DFT results

We ran DFT-HSE06 on a vacant Te site (Va_Te) in orthorhombic AgInTeSe [I2₁2₁2₁] (remark: further charges may be stable) and found that its charge-state transition level (2+/0) referenced to the VBM is 0.30 eV and its charge-state transition level (2+/0) under the CBM is 0.65 eV.